PBEsol predicts that trigonal MgHgTe<sub>2</sub> in P3m1, No. 156 has an elastic Debye temperature θ<sub>D</sub> of 148.5 K.